According to PBEsol, MnO₆Sr₂Ti (P4/mmm) (under biaxial strain of -0.8% in the (001) plane) (remark: not the ground state; doubtful) has a density of electronic states g(E) within roughly 0.2 eV on either side of the Fermi level of 0.073 states/eV per atom and a DOS spin polarization near E_F of 98.88 %.